Computed values

gas-phase dissociative ionization e⁻ + MoO2(acac) → MoO(acac)⁺ + O + 2 e⁻, acac: acetylacetonato
functional: r2SCAN-D4//ωB97X-D3(BJ)
remark: not checked against measurements
thermochemical threshold energy at 0 K: 13.19 eV

reaction Rh(acac)(CO)2* → Rh(CO)2* + acac* on Rh(111) precovered with 10.2 Si per nm², 1.57 nm² cell, acac: acetylacetonate
functional: harmonic transition-state theory on optB88-vdW//rev-vdW-DF2
remark: the same calculation in rev-vdW-DF2 missed its lab check on clean surfaces' barriers; may be too fast, as any rise to the separated fragments isn't counted
log10 of the forward rate constant in s⁻¹ (200 °C): 10.9
log10 of the forward rate constant in s⁻¹ (300 °C): 11.3
log10 of the forward rate constant in s⁻¹ (400 °C): 11.7
log10 of the reaction probability per collision from the gas (300 °C): 0.0